With PBE+U, we obtain for Li3LuV4O12 [P1] an energy of formation of -2.60 eV per atom.
With GGA-PBEsol, we obtain for hexagonal Nb2CO [#187] an energy of formation of -1.31 eV per atom.